Calculated properties

When Heusler Co2MnSb is calculated with DFT (r2SCAN), the formation enthalpy is -0.2 eV per atom.
When intermetallic Sc4AgNi2Zn (space group R-3m) is calculated with DFT (PBEsol), the DOS near EF (about ±0.2 eV) is 0.749 states/eV per atom, the Hill-averaged shear modulus GH is 36.37 GPa, the Hill-averaged Young's modulus is 97.55 GPa, the elastic stiffness coefficient c11 is 155.0 GPa, the elastic stiffness coefficient c12 is 78.77 GPa and the elastic stiffness coefficient c13 is 75.13 GPa.
We ran DFT (PBEsol) on intermetallic Fe5Co2 (space group C2/m) and found that its unit-cell parameter a is 8.856 Å, its lattice parameter b is 2.799 Å, its length of lattice vector c is 6.273 Å, its density ρ is 8.572 g/cm3, its mean nearest-neighbor separation is 2.419 Å and its conventional unit-cell parameter β is 98.23 °.
When C16H12O2 (space group P2_1) is calculated with r²SCANh, the computed electronic band gap is 3.6 eV.
We ran DFT (PBEsol) on the rubidium ruthenium iodide Rb2RuI6 (space group Fm-3m) (remark: doubtful: the smearing may have much effect on the result) and found that its magnetic moment per atom is 0.2 μ_B/atom.
We ran DFT-LDA on intermetallic Mn4Co3Pt (space group P4/mmm) and found that its B0 is 212 GPa.
When EuZnIn (space group Imm2) (-0.8% biaxial strain in the (001) plane) is calculated with DFT (PBEsol), the spin polarisation near the Fermi level is 74.70 %, the max. atomic spin moment ms is 6.806 Bohr magnetons, the E(ε) − E(0) is 0.857 meV atom⁻¹ and the mean biaxial stress (tension positive) is -0.733 GPa.
We ran DFT (PBEsol) on intermetallic Sc5IrGa2 (space group I4/mmm) and found that its formation enthalpy is -0.5 eV per atom.
We ran DFT (r2SCAN) on Ge5SSe3Te (space group R3m) and found that its CBM effective mass is 0.25 m_0.
We ran DFT (PBEsol) on wurtzite CdO (space group P63mc) (-1% uniaxial strain along [11-20]) and found that its lowest zone-center optical phonon frequency (negative if imaginary) is 52.78 cm-1.
We ran DFT (PBEsol) on TaGe2 (space group I4/mmm) and found that its vL (polycrystal) is 5.473 km/s, its polycrystalline transverse sound velocity is 3.417 km/s and its Debye temperature derived from elastic moduli is 446.0 K.
We ran r²SCAN+D3(BJ) on C2Cl4N3P (space group Cmcm) (remark: without LO-TO splitting) and found that its maximum zone-center phonon frequency (no LO-TO splitting) is 1540 cm-1.